| compound | system | theory | surface work function at 0.7 adsorbates/nm² [eV] | mean Bader charge per adsorbate at 0.7 per nm² [e] | surface work function at 2.2 adsorbates/nm² [eV] | mean Bader charge per adsorbate at 2.2 per nm² [e] | surface work function at 3.7 adsorbates/nm² [eV] | mean Bader charge per adsorbate at 3.7 per nm² [e] |
|---|---|---|---|---|---|---|---|---|
| layer of atomic fluorine adsorbed on silicon-terminated C49-TiSi2(021) (cell axes ordered a < c < b) | 1.36 nm² cell | rev-vdW-DF2 | 4.93 | -0.86 | 4.87 | -0.86 | 5.11 | -0.86 |